DFT results

- substitutional C on the Si site near the interface of SiO₂ on the polar faces of 4H-SiC, model 3, 0.8 Å into the 4H-SiC from interface 1, the Si face, (0001), of 4H-SiC against SiO2, at a site bonded to 3 C + 1 O: HSE06 hybrid DFT (remark: one site in one model; a metastable level; its rebonding leaves an atom further out short of a bond; this method missed its lab check) Fermi level above the 4H-SiC VBM at which charge states +2 and +1 have equal formation energy 0.31 eV, ε(+2/+1) relative to the conduction band minimum of 4H-SiC, measured downward 2.82 eV, (+2/+1) charge transition level above the VBM of amorphous SiO₂ 2.83 eV, energy from the +2/+1 transition level up to the amorphous SiO₂ CBM 4.64 eV
- interstitial C near the interface of Al2O3 on 4H-SiC(0001), 4.4 Å into the amorphous Al2O3 from interface 2, the C face, (000-1), of 4H-SiC against Al2O3, bonded to 1 Al + 2 O at charge +2, bonded to 3 Al + 1 O at charge -2: TASK (remark: one site in one model; includes a wider rearrangement of the stack; the same calculation in HSE06 missed its lab check) Fermi level above the 4H-SiC VBM at which charge states +2 and 0 have equal formation energy 1.05 eV, Fermi level above the 4H-SiC VBM at which charge states 0 and -1 have equal formation energy 1.34 eV